HSEsol gives Va(P)[0] in orthorhombic PVO4 (space group Cmcm, no. 63) (36-atom cell) (remark: not the ground state) a calculated HOMO-LUMO gap of 0.513 eV, a net spin magnetisation per cell of 7 Bohr magnetons and a largest atomic spin magnetic moment of 1.278 Bohr magnetons.
DFT (LDA) gives a neutral W-on-Br antisite (site 1 of 2) in WCl2Br2 (space group Immm) (30-atom cell) a calculated HOMO-LUMO gap of 0.000 eV.
DFT-HSE06 gives In7PAsSb5 (space group P1, no. 1) a calculated HOMO-LUMO gap of 0.174 eV.
HSEsol predicts that Vac(Si)[0] (site 6 of 7) in ordered Sn0.1Ge0.2Si0.7 (space group P1, no. 1) (30-atom cell) (remark: doubtful: a hybrid seldom loses a moment, so this one has probably kept a false state from its start) has a calculated HOMO-LUMO gap of 0.000 eV, a net spin magnetisation per cell of 0.000 Bohr magnetons and a largest atomic spin magnetic moment of 0.002 Bohr magnetons.
DFT (LDA) gives Ta substituting for Ti in TiMoSTe3 (space group P3m1) (1 in 4) (remark: doubtful: the moment doesn't fit the electron count, so bands are partly filled on this k-mesh) a calculated HOMO-LUMO gap of 0.000 eV.
DFT-HSE06 gives Sc substituting for Mo in 2H-MoTe2 (space group P63/mmc) (1 in 8) a calculated HOMO-LUMO gap of 0.113 eV, a net spin magnetisation per cell of 3 Bohr magnetons and a largest atomic spin magnetic moment of 0.847 Bohr magnetons.
DFT (LDA) gives Vac(Ga)[0] (site 4 of 7) in ordered Ga0.875Al0.125Te0.125Se0.875 (space group P3m1, no. 156) (48-atom cell) a calculated HOMO-LUMO gap of 0.000 eV.
HSE12 gives Vac(Al)[0] (next to 3 As and 1 Sb) in Al6PAs4Sb (space group Pm, no. 6) (24-atom cell) a calculated HOMO-LUMO gap of 0.000 eV.